{"compound": "bare Ru(0001)", "system": "reaction [C2H4S2]H* + Hf(NMe2)4 → [C2H4S2]Hf(NMe2)3* + HNMe2 (Hf(NMe2)4 = tetrakis(dimethylamido)hafnium) at a full inhibitor layer of 1,2-ethanedithiol (bound by ethanedithiol → C2H5S2* + ½ H2; 3.2 per nm²), less one molecule per cell,, 1.57 nm² cell, gas at 10 Pa", "method": "transition-state theory on r²SCAN+rVV10", "remark": "not checked against measurements; with estimated vibrations", "Arrhenius parameter Ea for the rate constant from the adsorbed state at 250 °C [eV]": 0.12, "log10 of the prefactor of the reaction from the adsorbed state in s⁻¹ at 250 °C": 8.6, "log10 of the forward rate constant from the adsorbed state (s⁻¹) at 250 °C": 7.5, "log10 of the backward rate constant (s⁻¹) at 250 °C": 0.6, "Arrhenius activation energy for product desorption into the gas phase at 250 °C [eV]": 0.73, "log10 of the pre-exponential of the product desorption step in s⁻¹ at 250 °C": 18.1}
{"compound": "amorphous Al2O3 with 7.2 OH per nm²", "system": "MoO2Cl2 adsorbed on a full inhibitor layer of octylphosphonic acid (bound by OctPO3H2 → OctPO3H2*; 4.5 per nm²), 1.11 nm² cell, gas at 10 Pa", "method": "transition-state theory on rev-vdW-DF2//r²SCAN+rVV10", "remark": "not checked against measurements; one patch of a glass that a learned potential made; the reference layer relaxed to a lower form; the slab has a lower form; with estimated vibrations", "log10(equilibrium coverage) of the molecularly adsorbed species at 400 °C, as a fraction of sites and with reactions neglected": -10.8}
{"compound": "bare (110) face of tungsten", "system": "ZrCl4 adsorbed on a full inhibitor layer of aniline (bound by aniline → C6H6N* + ½ H2; 2.7 per nm²), 1.48 nm² surface unit cell, gas-phase pressure of 10 Pa", "method": "transition-state theory on rev-vdW-DF2//r²SCAN+rVV10", "remark": "not checked against measurements; with estimated vibrations", "log10(equilibrium coverage) of the molecularly adsorbed species at 250 °C, as a fraction of sites and with reactions neglected": -8.5}
{"compound": "SiOCH, modeled as methylated amorphous SiO₂ with 2.8 Si-CH₃ and 1.4 OH per nm²", "system": "reaction O-[C3H9Si]* + Al(iBu)3 → O-Al(iBu)2* + [C3H9Si]iBu (Al(iBu)3 = triisobutylaluminium) at a full inhibitor layer of (dimethylamino)trimethylsilane (bound by SiMe3(NMe2) + H* → SiC3H9* + C2H7N; 0.7 per nm²), 1.45 nm² surface unit cell, gas-phase pressure of 10 Pa", "method": "transition-state theory on r²SCAN+rVV10", "remark": "not checked against measurements; one patch of a glass that a learned potential made; the slab may have a lower form; with estimated vibrations", "log10 of net reaction events per site per second at 150 °C, disregarding competing reactions": -16.3, "log10 of net reaction events per site per second at 250 °C, disregarding competing reactions": -14.0, "log10 of net reaction events per site per second at 350 °C, disregarding competing reactions": -12.3}